Calculations on O4SbSc in No. 65 (-0.8% uniaxial deformation along [010]) with HSE06+BSE yield a BSE refractive index at 589 nm of 2.059.
With PET-MAD-S 1.6 (machine-learned potential), we obtain for La2Se3 in C2/c a directionally averaged lattice thermal conductivity κ_L at room temperature of 1.842 W/mK and a mean phonon thermal conductivity κ_ph at room temperature, excluding phonon-isotope scattering of 1.855 W/mK.
With r2SCAN+D3(BJ), we obtain for ordered GaTe0.125Se0.875 in No. 156 (-1.5% uniaxial deformation along [11-20]) a minimum optical phonon frequency ω_min at the Γ point (imaginary modes negative) of 11.71 cm^-1.
Calculations on Au2CrO2 in No. 164 with DFT-PBEsol yield a spin polarisation near the Fermi level of 85.70 % and a maximum local spin moment of 2.277 Bohr magnetons.
With DFT-r2SCAN, we obtain for Rb4HFBr2 in P2/m a mean atomic volume of 32.3 Å³/atom.
Calculations on AgCNO in No. 63 (ε_biax = +1% in the (100) plane) with optB88-vdW yield a calculated minimum vertical band gap of 2.162 eV.
Calculations on BiBr6Li2Na in No. 148 with PBEsol+D3(BJ) yield a hole eff. mass (directional harmonic avg.) of 1.538 m0.
Calculations on Zr3C2 in P-3m1 with DFT-HSE06 yield a minimum optical phonon frequency ω_min at the Γ point (imaginary modes negative) of 121.2 cm^-1.